First-principles data

Compound & System & Functional & Remark & Ru 3d5/2 relative binding energy (substrate line set to zero) [eV] \\
\hline
clean RuAl(110) & surface Ru atom (bonded to 6 Al and 4 Ru, and to C of the adsorbate; level with the adsorbate-free surface's top heavy atom) beside reacted hexafluorobutadiene (split into 3 × F (on Al and Ru) and C4F3 (on Al and Ru)), adsorbed at a surface density of 1.00 × 10¹⁴ per cm² & PBEsol ΔSCF on r²SCAN+rVV10 geometries & its lab check passed, but had no case like this; other products may be lower & 0.48 \\